| crystal | symmetry | functional | magnetization M [μB/atom] |
|---|---|---|---|
| Mg2MoInO6 | R3, #146 | PBEsol+U | 0.10 |